Task: estimate the harmonic transition-state theory on r2SCAN+rVV10//rev-vdW-DF2 result for the reaction Ir(hfac)(CO)2* → Ir(CO)2* + hfac* on Ir(111) precovered with 6.2 CH3 per nm² (1.61 nm² cell, hfac: hexafluoroacetylacetonate) (remark: the same calculation in rev-vdW-DF2 missed its lab check on clean surfaces' barriers; the barrier may be too high, as the path starts above the reactants' lowest state; may be too fast, as any rise to the separated fragments isn't counted).
Answer: base-10 logarithm of the forward reaction rate constant in s⁻¹ at 200 °C -7.0, base-10 logarithm of the forward reaction rate constant in s⁻¹ at 300 °C -3.5, base-10 logarithm of the forward reaction rate constant in s⁻¹ at 400 °C -1.1 and base-10 logarithm of the reaction probability per incident gas molecule at 300 °C, if not blocked by the layer -2.0

Task: estimate the DD-RSH-CAM result for Pt_Y in trigonal YOF (remark: a further charge may be stable).
Answer: lowest thermodynamically stable charge state -3 e

Task: estimate the PBEsol + harmonic transition-state theory on rescaled r2SCAN geometries and vibrations result for interstitial carbon (Cᵢ) diffusion in Au (Fm3̄m) (p(CH₄) = p(H₂) = 1 bar, assuming a dilute solution and no compound formation) (remark: the same calculation in r2SCAN missed its lab check on diffusivities).
Answer: common logarithm of the permeability coefficient in atoms per metre per second at 100 °C -47.5, common logarithm of the permeability coefficient in atoms per metre per second at 400 °C -13.8 and common logarithm of the permeability coefficient in atoms per metre per second at 800 °C 2.1

Task: estimate the DFT-HSE06 result for the (Fᵢ–Au_Si) defect complex in Si (lowest-energy configuration for each charge state) (remark: the spin is unsure).
Answer: ε(0/-1) − E_VBM at ΔV/V = -1.5% (hydrostatic) 0.887 eV, ε(0/-1) − E_VBM at ΔV/V = +1.5% (hydrostatic) 0.897 eV, (0/-1) charge transition level above the VBM at -1% strain under uniaxial stress along [110], most favorable defect orientation 0.792 eV and (0/-1) charge transition level above the VBM at +1% strain under uniaxial stress along [110], most favorable defect orientation 0.842 eV

Q: What does DFT-HSE06 give for a Si dangling-bond defect with one Si-O and two Si-Si back bonds near the interface between the HfO₂/SiO₂ gate dielectric and Si(001) (model 2) (0.5 Å into the Si from interface 1, the upper (001) face of Si against SiO2, total charge -1, reaction: Si-H + H in a bond of the channel → bare Si + H2) (remark: one path at one site in one model; the bonds that change differ from those named; an end point may not be fully relaxed; the products have a lower arrangement; this method missed its lab check)?
A: The energy of the final state relative to the neutral dangling bond alone, H2 in the gas and an electron at the conduction edge of Si is 0.08 eV.

Q: What does DFT-r2SCAN give for the zirconium oxide ZrO₂ (P2₁/c) (tensile loading ∥ [010], lateral and shear stresses relaxed, baddeleyite structure, a < b < c, monoclinic angle β = 99°)?
A: The true stress at 11.2% tensile strain is 25.4 GPa, the true stress at 11.6% tensile strain is 25.3 GPa and the true stress at 11.9% tensile strain is 24.1 GPa.

Q: What does ωB97M-V/SMD//B3LYP-D4 give for the second intermediate in the aqueous oxidation of the Si-P bond of SiH2(OH)-PH2 (a cluster model of phosphorus-doped silicon) by H2SO5 (3 further explicit waters, etchant at 1 mol/L, its parts already together, multistep oxidation; at this point: with the bond whole after the oxidant has split)?
A: The Wiberg bond index of the Si–P bond to the leaving group is 0.81, the intrinsic atomic orbital (IAO) charge on the Si center is 1.01 e and the IAO charge on the leaving P is 0.97 e.

Task: estimate the DFT-r2SCAN result for B on Si's site next to C on Si's site in 3C-SiC (F-43m) (3C polytype, charge +1, Cs symmetry, local vibrational mode: the 5th highest of 6, mostly of atoms other than the defect's C and B, in a phonon gap) (remark: the structure may be metastable in r2SCAN).
Answer: fraction of the mode's kinetic energy on a C atom 1.64 Å from the defect's B atom (largest fraction among 3 such atoms) 0.38, kinetic energy fraction of the mode localized on the 2nd largest contributor of the 3 C neighbors at 1.64 Å from the defect B 0.12, fraction of the mode's kinetic energy on a C atom 1.64 Å from the defect's B atom (3rd largest fraction among 3 such atoms) 0.12 and fractional contribution of the defect's boron atom to the kinetic energy of the mode 0.08

Task: estimate the DFT-r2SCAN result for Fe_Ni in nickel silicide NiSi₂ (Fm3̄m) (Δμi ≤ 0 and vacancy E_f ≥ 0 as the only bounds on the rich limits, no limits from other compounds) (remark: not checked against measurements).
Answer: solution energy of Fe under Ni-rich conditions, relative to bulk Fe -1.16 eV and solution energy of Fe under Si-rich conditions, relative to bulk Fe -1.50 eV

Task: estimate the PBEsol ΔSCF on HSE06 geometries result for an O atom (bonded to 1 Si at 1.61 Å and 1 Ga at 1.83 Å with an angle of 155°; 3.0 Å from the defect's centre; 1.0 Å into the amorphous SiO2 from the interface at the Ga face (0001) of GaN) at a Ga dangling bond (backed by three N) with added Cl (charge 0; 0.1 Å into the amorphous SiO2 from the interface at the Ga face (0001) of GaN) in a stack of SiO₂/GaN (polar faces) (remark: atoms' shifts narrowly missed their lab check; one small model of the interface).
Answer: O 1s core-electron binding energy shift (ΔCEBE), zeroed at the interior average of the amorphous SiO₂ film without the defect -1.33 eV, O 1s initial-state shift with respect to the average binding energy in the interior of the amorphous SiO₂ without the defect -0.19 eV and O 1s binding energy shift arising from final-state effects, relative to the average line inside the amorphous SiO₂ in the absence of the defect -1.14 eV

Task: estimate the ωB97X-D3(BJ) result for the protolysis reaction RhCl₃(g) + (CH₃)₂NNH₂(g) → Rh(CH₃N(CH₃)NH)Cl₂(g) + HCl(g) (remark: a ground state's spin is unsure).
Answer: entropy of reaction at 298 K and 1 bar -36.8 J/(mol K) and ΔZPE_rxn -7.4 kJ mol⁻¹

Q: What does r2SCAN with half a core hole give for an O atom (neighbours In at 2.08 Å (which has 5 O), Zn at 2.11 Å (4 O), In at 2.20 Å (5 O), In at 2.36 Å (6 O); 2.85 Å from the defect) at an O vacancy (charge 0; the missing O was bonded to 2 In and 1 Zn; nearest metals Zn at 1.7 Å, In at 2.1 Å, In at 2.5 Å, Zn at 2.7 Å and In at 3.0 Å) in amorphous InZnO_x (In/Zn = 5/1) (smeared by 1 eV, energy axis anchored to the peak position measured for ZnO) (remark: such values missed their lab check; a learned potential made the glass; it may ionize in a larger cell)?
A: The O K-edge XANES onset energy at σ = 0.25 Mb is 531.34 eV, the O K-edge XAS centroid (528–548 eV) is 538.11 eV, the location of the 1st of 3 maxima in the O K-edge absorption cross-section is 533.8 eV, the E_peak (O K-edge XAS, 2nd of 3 peaks) is 538.2 eV and the energy position of peak 3 of 3 in the O K-edge absorption spectrum is 544.3 eV.

Task: estimate the r2SCAN+rVV10 result for single Sr atom on free-standing monolayer 1H-MoTe₂ with one Te of the top layer substituted by O (as-landed position, atom supplied from below).
Answer: Bader charge of Sr 1.08 e, Hirshfeld atomic spin moment, Sr 0.59 μ_B, net spin moment 2 μ_B and shortest Sr–Te distance d_min 3.22 Å

Task: estimate the harmonic transition-state theory on rev-vdW-DF2 result for Si₃H₈(ads) → SiH₃SiH₂(ads) + SiH₃(ads) on NbSi₂(101̄2) (Si termination, I precoverage 5.2 nm⁻²) (supercell area of 1.53 nm²) (remark: this method missed its lab check on clean surfaces' barriers; an adsorbed state may be short-lived; DFT didn't follow the whole path).
Answer: base-10 logarithm of the forward reaction rate constant in s⁻¹ at 200 °C 2.2, base-10 logarithm of the forward reaction rate constant in s⁻¹ at 300 °C 3.8 and base-10 logarithm of the forward reaction rate constant in s⁻¹ at 400 °C 5.0

Task: estimate the DFT-r2SCAN result for an added chlorine atom in amorphous W₆₄B₂₀N₁₆ (in one cell, at the highest saddle of the easiest endless path, with nearby atoms W 2.22, W 2.27, W 2.28, W 2.42, W 2.62 Å away, without zero-point energy) (remark: not checked against measurements; for H in metallic glasses such barriers are mostly above the measured ones; a learned potential made the glass).
Answer: energy barrier to permeation per permeating atom measured from gas-phase Cl₂ 4.71 eV

Task: estimate the r2SCAN+rVV10 on rev-vdW-DF2 geometries result for an ordered monolayer of the thiol C11H25NS (R-SH → RS* + ½ H2, R = 11-aminoundecyl) on clean Mo(110) (packing density 3.58 molecules/nm², 1 per supercell) (remark: not checked against measurements).
Answer: grafting energy per molecule from the vapour onto the ungrafted surface (favourable when negative) -3.66 eV and work function of the bare surface 4.76 eV

Q: What does DFT-r2SCAN give for C on O's site next to W on Hf's site in monoclinic HfO2 (P21/c) (in its lowest form at each charge) (remark: not checked against measurements)?
A: The lowest eigenvalue of the elastic dipole tensor in charge state 0 (positive for lattice expansion) is -2.6 eV, the intermediate principal elastic dipole component, charge 0 (sign convention: positive = expansive) is -1.9 eV and the P1 in the 0 charge state (elastic dipole principal values ordered P1 ≥ P2 ≥ P3, positive for dilatation of the crystal) is 2.8 eV.

Task: estimate the PBEsol ΔSCF on HSE06+D3(BJ) geometries result for a Hf atom (bonded to 5 O at 2.00 to 2.08 Å and 1 H at 2.20 Å; bonded to the added H; 3.4 Å into the amorphous HfO2 from the interface) at an O vacancy with added H (charge +1; 1.9 Å into the amorphous HfO2 from the interface) in a stack of amorphous HfO₂ film on a monolayer of WSe₂ (remark: atoms' shifts narrowly missed their lab check; one small model of the interface; the frozen core made Hf's shifts 21% too large in test molecules).
Answer: Hf 4f core-electron binding energy shift (ΔCEBE), zeroed at the interior average of the amorphous HfO₂ film without the defect 0.10 eV, Hf 4f initial-state shift with respect to the average binding energy in the interior of the amorphous HfO₂ without the defect 0.13 eV and Hf 4f binding energy shift arising from final-state effects, relative to the average line inside the amorphous HfO₂ in the absence of the defect -0.03 eV

Task: estimate the optB88-vdW//rev-vdW-DF2 result for the reaction Ru(dmpd)2* → Ru(dmpd)* + dmpd* on Ru(0001) precovered with 7.5 NH per nm² (1.59 nm² cell, dmpd: 2,4-dimethylpentadienyl) (remark: the same calculation in rev-vdW-DF2 missed its lab check on clean surfaces' barriers; the layer has a lower arrangement that the search missed; the saddle has no imaginary mode on a rigid slab; the clean surface's value is doubtful; the clean surface was searched harder than the layer; the saddle is mainly another motion than the bond's breaking; it binds differently on the clean surface).
Answer: ΔETS relative to the clean surface (gas-phase reference for both) 2.48 eV

Task: estimate the HSE06 on r2SCAN geometries result for an O atom (bonded to 1 In and 1 Ga at 1.77 to 2.01 Å) in amorphous InGaO_x (In/Ga = 1/2) (defect-free, melt-quenched sample 4) (remark: such values missed their lab check; a learned potential made the glass).
Answer: ¹⁷O NMR quadrupolar coupling parameter C_Q -6.54 MHz

Task: estimate the ωB97M-V//ωB97X-D3(BJ) result for gaseous AsMe2(NEtMe) (name: (ethylmethylamino)dimethylarsine) (remark: not checked against measurements).
Answer: IE_v 7.90 eV and AIE 7.25 eV

Q: What does r2SCAN+rVV10 give for the removal of one surface atom as GeBr4(g) on initially bare rutile GeO2(110), after replacing 5.6 O per nm² by 2 Br each (1.07 nm² cell) (remark: not checked against measurements; a rebuilt layer, which a real surface needn't reach; an upper bound; sensitive to the slab's thickness)?
A: The removal energy at the easiest site found, with any ligands taken from the surface is 1.14 eV.

Task: estimate the r2SCAN+rVV10 result for the 8-formula-unit SrZrO₃ perovskite supercell with 1 Mg substituted for Sr (unstressed, space group Pm) (remark: not checked against measurements).
Answer: ECoN(Mg) 4, greatest distance of any Mg atom from its ideal site 0.85 Å, average Zr–ligand bond length 2.098 Å, shortest Zr bond length 2.036 Å, ECoN(Zr) 5.9 and greatest distance of any Zr atom from its ideal site 0.12 Å

Task: estimate the r2SCAN + Landauer transport result for silicon at the symmetric [1̄11] tilt boundary Σ7 (321) of fcc copper (solute in place of Cu, solute density per area 1.05 nm⁻²) (remark: this method missed its lab check on pure metals' clean boundaries; may not be converged).
Answer: segregation-induced change in GB specific resistance 0.026 fΩ m², specific resistance 0.183 fΩ m², average reflection probability R 17.3 % and Landauer conductance per unit cross-sectional area 0.9462 ×10¹⁵ S/m²